Simulation summary

According to GW (G0W0@HSE06), β-barium hexafluorozirconate has a calculated band gap of 11.18 eV.
At the HISS+SOC level, RhIrBaO₆ (No. 149) shows a volume of 14.7 Å³ per atom.
According to PBEsol, MoPtZn (P4mm) has a bulk modulus of 201 GPa.
At the PBEsol level, Ga₃Y₆Ca₂Si (No. 107) shows a lowest optical phonon at the zone centre (negative if imaginary) of 52.81 cm⁻¹.
According to SevenNet-0 (machine-learned potential), AlBAsSb (No. 160) (at 2 GPa) has a volume of 19.3 Å³ per atom.
According to r2SCAN+SOC, VMoGe4 (C2/m) has an energy of formation of -0.09 eV per atom.
According to r2SCAN, magnesium selenide (MgSe) (No. 160) (-0.8% uniaxial strain along [1-100]) has a mean transverse strain of 0.274 %.
According to r2SCAN, Na₂CsSbSe₂S₂ (No. 42) has a mean electron mass of 0.94 electron masses.